Se in Al32Ga16N48 at +1.3% strain; HSE (32% exact exchange) with Kumagai-Oba charge correction; depth of the thermodynamic transition level ε(+/−): -0.0470 eV; effective electron correlation energy U: 0.189 eV; vertical ionization energy of the defect: 0.870 eV
Al₃₆Ga₁₀B₂N₄₈:S at a strain of +1%; VASP (PBEsol, Makov-Payne); depth of the thermodynamic transition level ε(+/−): -0.124 eV; vertical ionization energy of the defect: 0.685 eV